Computed values

Formula; Space group; Case; Method; Remark; Result
ZrTiCu; Cm; -; DFT-r2SCAN; -; "lattice constant a 4.361 Å; lattice constant b 4.350 Å; lattice constant c 5.873 Å; density 6.505 g/cm³; mean distance to the nearest neighbour 2.724 Å; mean distance from Cu to its 12 nearest neighbours 2.877 Å"
MoVS₄; -; neutral v_S defect (next to 1 Mo and 2 V) in a sheet, 36-atom simulation cell, with respect to the elemental phases; PET-OMat-S (machine-learned potential); -; formation energy 2.35 eV
U₂Pd₂In; P4/mbm; (100) surface, 11.2 Å thick; SOGGA; doubtful: it includes the strain energy of another functional's geometry; surface energy 1.78 J/m2
NbPtPd₄; Cmmm; -; DFT-HSE06; -; calculated band gap 0.00 eV